Simulation summary

| Compound | Case | Theory | Remark | Result |
|---|---|---|---|---|
| rutile (titania) | Co substitutional on Ti, charge 0, spin 1/2, about C1 symmetry, nucleus: O with 3 Ti at 1.94 to 1.96 Å, 4.05 Å from the atom with the most spin | r²SCAN on HSE06 geometries | a lower, rearranged state exists; in a test radical the isotropic part was over 25% off the all-electron value | isotropic hyperfine interaction with the oxygen-17 nucleus -0.77 MHz; axial component of the ¹⁷O hyperfine tensor, (A∥ − A$_{iso}$)/2 -0.91 MHz |
| In-Zn-O in the amorphous phase (In:Zn at. ratio 1:3) | 10 O atoms (those within 4 Å of the defect) at an O vacancy (charge +2; the missing O was bonded to 1 In and 4 Zn; nearest metals Zn at 2.0 Å, Zn at 2.1 Å, Zn at 2.3 Å, In at 2.4 Å and Zn at 3.0 Å) | r2SCAN | not checked against measurements; a learned potential made the glass; includes a lasting rearrangement of the glass; without the cell's charged background, about 0.2 eV higher per unit of positive charge | average defect-induced change in the initial-state O 1s binding energy of the same atoms 0.07 eV |
| third intermediate in the aqueous cleavage of the Si-O bond of Si(NH2)2(OH)-OSiH3 (a cluster model of silicon oxynitride) by HF with H3PO4 | 3 further explicit waters, etchant at 1 mol/L, its parts already together, associative path; at this point: adduct | ωB97M-V/SMD//B3LYP-D4 | - | WBI of the Si–O bond to the leaving group 0.55; partial charge on the central Si from IAO population analysis 1.84 e; charge of the departing O atom in the intrinsic atomic orbital basis -1.01 e; Wiberg bond order of the new Si–F bond 0.51 |
| a shorted capacitor of polar (Pca21) ZrO2 (001) between Au(111) electrodes | 8 cation planes thick, fcc Au strained to fit the film, abrupt single-domain model, polarization counted from cubic fluorite | r²SCAN+rVV10 | this method missed its lab check; an electrode reconstructed; includes any change in the interface's bonding | Δφ$_{Bn}$ on switching P from pointing toward the electrode to pointing away from it -0.20 eV; effective screening length of the electrodes -0.015 angstrom |
| wurtzite-type Al$_{0.67}$Sc$_{0.33}$N(0001) capacitor with Ti-terminated TiN(111) electrodes at zero bias | 8 cation planes thick, ordered alloy with zigzag chains of the minority cation, rock-salt TiN strained to the film, abrupt single-domain model, Ru replacing the metal in the electrode's first plane at the top interface, P pointing toward the top interface | r²SCAN+rVV10 | not checked against measurements; the electrode is strained by up to 5.6% | polarization along the film normal for the mid-film geometry at zero electric field, with respect to the layered hexagonal structure 112.0 μC cm⁻²; D-field in the middle of the film 115.2 μC cm⁻²; out-of-plane strain ε$_{zz}$ in the middle of the film (vs. bulk at the same in-plane lattice constants) 0.6 % |
| reaction Ni(CH2CHCH2)(Cp)* → Ni(CH2CHCH)(Cp)* + H* on Al/Ni-terminated NiAl(110) precovered with 22.4 Ni per nm² | simulation cell of 0.94 nm² in the surface plane | optB88-vdW//rev-vdW-DF2 | the same calculation in rev-vdW-DF2 missed its lab check on clean surfaces' barriers; the surface itself rearranges; the layer rearranges into a higher form than its reference, and a lower one may exist; the clean surface was searched harder than the layer; only an estimate, as no saddle converged; it binds differently on the clean surface | difference in gas-referenced transition-state energy between the covered and clean surfaces (covered − clean) -3.01 eV |
| Al$_{0.75}$Sc$_{0.25}$N:Mg,Si (2.08 and 2.08 cat%, respectively), layered hexagonal structure with the layers fixed flat | σ = 0, single SQS configuration, Al$_{34}$Sc$_{12}$SiMgN$_{48}$ | r²SCAN+rVV10 | - | mean net Bader charge of Al 2.52 e; mean net Bader charge of Sc 1.88 e; mean net Bader charge of Mg 1.70 e; mean net Bader charge of Si 3.14 e; mean net Bader charge of N -2.35 e |
| I-covered Si(100) at 8.5 I atoms/nm², starting from the clean p(2×2) buckled-dimer surface | removal of one surface atom as SiI2(g), lateral cell area of 1.18 nm² | rev-vdW-DF2//r²SCAN+rVV10 | not checked against measurements; a rebuilt layer, which a real surface needn't reach; an upper bound | removal energy at the easiest site found, with any ligands taken from the surface 0.74 eV |
| bare m-ZrO$_2$($\bar{1}$11) surface | O atom (bonded to O, and to O of the surface) of intact adsorbed O3, θ = 0.75 nm⁻² | r²SCAN ΔSCF on r²SCAN+rVV10 geometries | not checked against measurements | initial-state term of ΔE$_B$(O 1s) relative to O bonded to O in gaseous O$_3$ 0.85 eV |
| aluminum trifluoride | PKA on the Al sublattice, α-AlF$_3$ structure, bonded to 6 F, 176-atom supercell at 0 K, recoil about 3° from [10$\bar{1}$0] and 40° from the nearest bond direction, passing 1.1 Å from the F atom 1.4 Å ahead | r²SCAN molecular dynamics | not checked against measurements; a lower window of damage may have been missed; from the kinematics of one head-on collision with a free atom | threshold Xe ion energy for any lasting displacement damage 137 eV; minimum incident electron energy to transfer the threshold displacement energy (any surviving defect) 600 keV |
| GaN(10-10), with one F on each top Ga and one H on each top N | Cl atom (in Cl4Hf; bonded to Hf; accepting an H bond from N; one of 3 alike) of reacted HfCl4 (turned into Cl4FHf (with F from the slab, on F and Ga)), θ = 1.01 nm⁻² | HSE06 ΔSCF on r²SCAN+rVV10 geometries | its lab check passed, but had no case like this; other products may be lower | binding energy E$_b$ of the chlorine 2p3/2 level with respect to the vacuum level of the surface without adsorbates (calibrated to one measured line) 204.31 eV |
| (V_O + F) complex near the SiO$_2$/Si$_{0.25}$Ge$_{0.75}$(001) interface, Si$_{0.25}$Ge$_{0.75}$ relaxed | 0.0 Å deep in a-SiO$_2$, measured from interface 1 | HISS | one site in one model; its depth differs with its charge; not checked against measurements | E$_{bind}$ of F (isolated-atom reference, positive = stable against loss of the atom), same charge 0 with and without the atom 3.83 eV; E$_{bind}$ of F (isolated-atom reference, positive = stable against loss of the atom), same charge -1 with and without the atom 6.83 eV; E$_{bind}$(F) (isolated-atom reference, exothermic positive, E$_F$ = E$_{CBM}$ of Si$_{0.25}$Ge$_{0.75}$) 4.25 eV |